HSE06 run on BaAg2SnS2Se2 in C2, under biaxial strain of -1% in the (001) plane finished: volume = 26.9 Å³ per atom